HSE06, as a correction to r2SCAN run on CsK₃SeS (0001) [R3̄m] finished: HSE06 ionization potential of the most stable surface = 2.77 eV, E_vac − EC (HSE06) = -0.12 eV
HSE06, as a correction to r2SCAN+rVV10 run on RbLi₂Bi₃Se₆ (001) [C2/m] (remark: about 2.1 eV more on a face of like energy) finished: HSE06 ionization potential of the most stable surface = 2.63 eV, E_vac − EC (HSE06) = 0.94 eV